Task: estimate the r²SCAN ΔSCF result for a Zn atom (with a share of the trapped electrons; neighbours O at 1.96, 1.97 and 1.97 Å; nearest metal In at 2.73 Å; 2.45 Å from the defect) at interstitial H (charge -1; as a hydroxyl; nearest metals Zn at 2.4 Å, Zn at 2.6 Å, In at 2.8 Å, In at 2.8 Å and In at 2.9 Å) in amorphous InGaZnO4 (remark: not checked against measurements; a learned potential made the glass; it may ionize in a larger cell; metals trap two of the electrons, and in HSE06 such forms are almost never as stable as charge +1; without the cell's charged background, about 0.2 eV higher per unit of positive charge).
Answer: Zn 2p core-level binding energy shift relative to the Zn average in the defect-free film -0.65 eV